When CuNi3La6 [P2_1/m, #11] is calculated with r2SCAN, the volume is 27.9 Å³ per atom.

When HfCu4Te4 [I-42m, #121] is calculated with r²SCAN+rVV10, the formation energy is -0.33 eV per atom.